DFT results

Task: estimate the r²SCAN+rVV10 result for monolayer TiS3 on HfN(100) (remark: the sheet didn't stay whole).
Answer: unrelaxed work of separation 4.29 J/m², spacing 2.52 Å, work function of the contact 2.24 eV and change of vacuum level on adding the sheet 2.70 eV

Task: estimate the r²SCAN+rVV10 result for monolayer MoS2 on TiSe2.
Answer: unrelaxed work of separation 0.280 J/m², spacing 3.38 Å, work function of the contact 5.52 eV and change of vacuum level on adding the sheet -0.0695 eV

Q: What does r²SCAN+rVV10 give for WSSe monolayer (S side down) on a TiN(100) electrode?
A: The unrelaxed work of separation is 0.658 J/m², the spacing is 2.97 Å, the work function of the contact is 2.86 eV and the change of vacuum level on adding the sheet is 0.645 eV.

Task: estimate the r²SCAN+rVV10 result for PdSe2 monolayer on a Mo(100) electrode (remark: the sheet didn't stay whole).
Answer: unrelaxed work of separation 5.27 J/m², spacing 1.59 Å, work function of the contact 3.89 eV and change of vacuum level on adding the sheet 1.18 eV

Q: What does r²SCAN+rVV10 give for PtSe2 monolayer on an Au(100) electrode?
A: The unrelaxed work of separation is 0.884 J/m², the spacing is 2.54 Å, the work function of the contact is 5.19 eV and the change of vacuum level on adding the sheet is -0.252 eV.

Task: estimate the r²SCAN+rVV10 result for MoSi2N4 monolayer on an Ir(111) electrode.
Answer: unrelaxed work of separation 0.500 J/m², spacing 3.26 Å, work function of the contact 5.59 eV and change of vacuum level on adding the sheet -0.907 eV

Task: estimate the r²SCAN+rVV10 result for monolayer α-In2Se3 (octahedral In down) on Zr(0001) (remark: the sheet didn't stay whole).
Answer: unrelaxed work of separation 6.03 J/m², spacing 1.92 Å, work function of the contact 4.36 eV and change of vacuum level on adding the sheet 0.471 eV

Task: estimate the r²SCAN+rVV10 result for monolayer SnSe on VSe2.
Answer: unrelaxed work of separation 0.370 J/m², spacing 3.23 Å, work function of the contact 5.22 eV and change of vacuum level on adding the sheet -0.491 eV